Calculated properties

At the PBEsol level, Cl_Se in In2Fe2CSe (P4mm) (substituted fraction x = 1/4) shows a ΔE_sub of 0.96 eV.
According to HSE06@PBE, wurtzite CdTe(10-10) (7.9 Å slab) has a conduction band minimum below the vacuum level of 3.58 eV. In the lab, CdTe (cubic, F-43m) shows an electron affinity of 4.28 eV.